Calculated properties

rhombohedral CCaN2 (R-3m, #166), +2.4% uniaxial strain along [11-20], other dimensions held
functional: GGA-PBE
electron band mass: 0.62 mₑ

Mg4TeSe3 (R3m)
functional: GGA-PBE
electron band mass: 0.19 mₑ

cubic AsCa3Cl3 (Pm-3m, #221)
functional: PBE+D3
electron band mass: 0.44 mₑ

rhombohedral Al2AsSb (R3m, #160), +1.6% biaxial strain in the (0001) plane
functional: r²SCAN
electron band mass: 0.11 mₑ

tetragonal GeMgO2 (P4mm, #99)
functional: GLLB-SC
electron band mass: 0.52 mₑ

trigonal Mg8S7Se (P3m1, #156)
functional: vdW-DF2
electron band mass: 0.25 mₑ

β-tridymite SiO2 (P63/mmc)
functional: DFT-LDA
electron band mass: 0.61 mₑ
experimental value: SiO2 (amorphous): electron mass 0.5 m_e (film, tunnelling effective mass, thermally grown thin oxide, Fowler-Nordheim tunnelling)

tetragonal BaO6PbSn2 (P4_2/mcm, #132)
functional: GGA-PBE
electron band mass: 0.49 mₑ